Calculated properties

Pt8Si3S (No. 129) / r²SCAN / E_form -0.52 eV/atom
Y7As3Se6 (P-31m) / r²SCAN / compression modulus 54 GPa
Cu2WO4 (No. 141) / r2SCAN+U / ρ_calc 6.73 g/cm^3
ErTa7O19 (No. 188) / r²SCAN / shear modulus μ 60 GPa / Young's modulus 163 GPa
Sc3Cu5 (P4/mmm), (104) surface / r²SCAN / work function 3.75 eV
ScVGe (No. 129) / HSE06 / calculated E_gap 0.00 eV
GdAgGe28Te6Se24 (No. 6) / r²SCAN / ρ_calc 5.42 g/cm^3 / energy relative to competing phases 81 meV atom⁻¹ / cohesive energy per atom 3.36 eV/atom
Tl4TiS4 (No. 14) / a learned potential, on a structure that the potential relaxed and DFT didn't / V_MLIP (MLIP-relaxed geometry, not DFT-relaxed) 27.11 Å3/atom / MLIP formation energy (MLIP-relaxed structure, no DFT relaxation) -0.676 eV/atom / machine-learned force field energy above the hull of competing phases (MLFF-optimised geometry, not optimised by DFT) 40 meV atom⁻¹
kravtsovite (PdAg2S), (110) slab, slab: large / r²SCAN / ΔE_O* (r2SCAN) 2.11 eV / adsorption energy of OH calculated with the r²SCAN functional 0.34 eV / r2SCAN adsorption energy of O relative to that of OH 1.77 eV
NaLi3V4O12 (No. 5) / r²SCAN / magnetic moment per atom 0.00 μB per atom
Bi2SeCl (No. 166) / r2SCAN+rVV10 / E_form -0.58 eV/atom
TcCoB (No. 62) / r²SCAN (remark: the magnetic order is undecided) / max. atomic moment 0.37 Bohr magnetons / magnetization 0.29 T / Fermi-level spin polarization magnitude 5 % / energy of the lowest non-ferromagnetic order relative to the ferromagnetic state 0.0 meV per magnetic atom
La4Si4O13 (No. 2) / LDA / magnetic moment per atom 0.00 μB per atom
Sr2Sb (No. 139) / r2SCAN+rVV10 / E_form -1.06 eV/atom
Hf2Zr3TaC3N3 (No. 10), (31-1) slab / PBEsol / surface energy γ 1.79 J/m2
WNiSi (Pnma) / RPBE / H adsorption energy (RPBE) -0.59 eV
NiWO4 (P2/c), (010) surface, slab: large / the study of adsorption in HSE06+D4 (starting from r2SCAN's structures) / energy of adsorption of OH from the D4-corrected HSE06 hybrid functional 1.98 eV
Sr3PtHf2O9 (P21/c) / r²SCAN / V/N 13.2 Å3/atom
Ag4PbMg13In2Te20 (I-4) / r2SCAN+rVV10 / E_form -0.73 eV/atom
NiAl5O9 (No. 9), (110) slab / r2SCAN+U (remark: may be polar) / surface energy γ 1.88 J/m2
Ga14Se19 (No. 5) / r2SCAN+rVV10 / E_form -0.65 eV/atom
FeB-type YPt (Pnma), (102) surface / r²SCAN / work function 3.28 eV
Ba8Ga4HfTiTe2O24 (No. 166) / r²SCAN / ρ_calc 6.88 g/cm^3 / energy relative to competing phases 9 meV atom⁻¹ / cohesive energy per atom 5.43 eV/atom
Cs2GaAlSe4 (No. 5), (130) slab / r²SCAN / surface energy γ 0.17 J/m2